Computed values

A substitutional carbon impurity at the oxygen site (C_O) in α-SnO (space group P4/nmm) (with the pure elements as reservoirs) was studied in r²SCAN+rVV10 with HSE06 band edges (remark: an unsure finite-size correction; not checked against measurements), where its defect formation energy at mid-gap equals 6.32 eV and its defect charge state q (E_F at midgap) equals -1 e.